HISS predicts that CsCaBr3 [Cmcm, no. 63] has a calculated electronic band gap of 6.15 eV.

DFT (r2SCAN) gives Nb2PtAl3 [R-3m] a calculated electronic band gap of 0.00 eV.

MS0 gives neutral V_Mg (site 2 of 2) in Mg2CdZnO4 [P4/mmm, no. 123] (32-atom supercell) (remark: doubtful: the moment doesn't fit the electron count, so bands are partly filled on this k-mesh) a total magnetic moment per cell of 1.13 μB and a maximum site-projected spin moment of 0.122 μB.

DFT-PBEsol gives LaSc4Ni5 [P4/mmm, no. 123] a mean atomic volume of 16.2 Å^3/atom.

GAM predicts that Pd_Pt (site 1 of 2) in Ni3Ti-type TiPt3 (1/24 substitution) (remark: doubtful: it includes the strain energy of another functional's geometry) has an energy of substitution of 0.22 eV.

DFT (r2SCAN) gives WGe2 [P6_222, no. 180] a density of states N(E) averaged over approximately EF ± 0.4 eV of 0.276 states/eV per atom, a G_VRH of 108.6 GPa, an E_Hill of 273.5 GPa, an elastic modulus C11 of 317.6 GPa, an elastic modulus C12 of 84.18 GPa and an elastic modulus C13 of 135.7 GPa.

BEEF-vdW predicts that neutral H_i in TiNbMo6 [Amm2, no. 38] (32-atom host supercell, chemical potentials taken from the elemental phases) (remark: doubtful: it includes the strain energy of another functional's geometry) has a ΔEf of 0.36 eV.

hybrid DFT (HSE06) gives Tl2Cu2ZrS4 [C2/m, no. 12] a calculated minimum direct energy gap of 1.199 eV.

DFT (r2SCAN) predicts that a (0001)-oriented film of Sc4Pd2Ag (around 15 Å in thickness, indices relative to the ordered structure's axes) has a work function Φ of 2.72 eV.

hybrid DFT (HSE06) predicts that P_Se (4-fold site) in orthorhombic CuSe (1/18 substitution) has an energy of substitution of 0.70 eV.

r2SCAN+rVV10+SOC gives Ni2Cu4Al9 [P-3m1, no. 164] a density of states N(E) averaged over approximately EF ± 0.4 eV of 0.212 states/eV per atom.

r2SCAN+SOC predicts that MgHfZn11 [P-1, no. 2] has a density of states N(E) averaged over approximately EF ± 0.4 eV of 0.213 states/eV per atom.

hybrid DFT (HSE06) predicts that CaIn2Te4 [Cccm, no. 66] has a calculated widest DOS gap near the Fermi level EF of 1.535 eV and a calculated energy gap between occupied and unoccupied states of 1.535 eV.

SCAN+rVV10 predicts that neutral Cd_Hg (site 2 of 2) in Cd2HgSe3 [R3, no. 146] (24-atom host supercell, chemical potentials taken from the elemental phases) (remark: doubtful: it includes the strain energy of another functional's geometry) has a ΔEf of -1.01 eV.

DFT (r2SCAN) predicts that neutral V_Ir (site 1 of 2) in MgIr3 [I4/mmm, no. 139] (32-atom supercell) has an average outward relaxation of the first-neighbor shell around the defect of -0.008 Å and a maximum host-atom displacement of 0.209 Å.

PBEsol+DMFT predicts that neutral V_Pd (site 1 of 4) in Ca2MnPd9 [P4/mmm, no. 123] (24-atom supercell) has a largest long-lived d-shell local moment in the paramagnetic state of 4.098 μB and a largest instantaneous d-shell moment m_inst of 4.170 μB.